DFT results

When TiCrAs in P-62m is calculated with DFT-r2SCAN, the E_f is -0.62 eV atom⁻¹.

We ran DFT-r2SCAN on SnZrLi in P4/nmm and found that its E_f is -0.49 eV atom⁻¹.